Simulation summary

Within r2SCAN, KLaF4 (space group P-6) (face: (0 0 1)) is found to have an E_surf of the energetically most favourable (001) termination of 0.49 J/m². LuAG (Lu3Al5O12) was studied in r2SCAN, where its E_surf of the energetically most favourable (001) termination equals 1.64 J/m². Within r2SCAN+rVV10, ZnGa2GeAs4 (space group No. 112) (face: (0 0 1)) is found to have an E_surf of the energetically most favourable (001) termination of 0.91 J/m². Within r2SCAN, Li3PO4 (space group I-42m) (face: (0 0 1)) is found to have an E_surf of the energetically most favourable (001) termination of 1.13 J/m². Zr7N8 (space group No. 166) (face: (0 0 1)) was studied in r2SCAN, where its E_surf of the energetically most favourable (001) termination equals 0.49 J/m² and its work function of the most stable (001) termination equals 5.43 eV. Within r2SCAN, Ag3Al2V3O12 (space group Ia-3d) (face: (0 0 1)) is found to have an E_surf of the energetically most favourable (001) termination of 0.56 J/m². Ba3Ta4O12 (space group No. 123) (face: (0 0 1)) was studied in r2SCAN, where its E_surf of the energetically most favourable (001) termination equals 0.37 J/m² and its work function of the most stable (001) termination equals 1.12 eV. CdIn2GeN4 (space group No. 121) was studied in r2SCAN, where its E_surf of the energetically most favourable (001) termination equals 1.21 J/m². Within r2SCAN, La2GaN2 (space group No. 129) (face: (0 0 1)) is found to have an E_surf of the energetically most favourable (001) termination of 0.68 J/m² and a work function of the most stable (001) termination of 1.91 eV. Within r2SCAN, Cu2MgGeSe4 (space group No. 121) (face: (0 0 1)) is found to have an E_surf of the energetically most favourable (001) termination of 0.33 J/m². Hf5W2C6O2 (space group No. 166) (face: (0 0 1)) was studied in r2SCAN, where its E_surf of the energetically most favourable (001) termination equals 2.17 J/m² and its work function of the most stable (001) termination equals 3.86 eV. kesterite Ag2ZnSiSe4 (face: (0 0 1)) was studied in r2SCAN+rVV10, where its E_surf of the energetically most favourable (001) termination equals 0.50 J/m² and its work function of the most stable (001) termination equals 5.83 eV.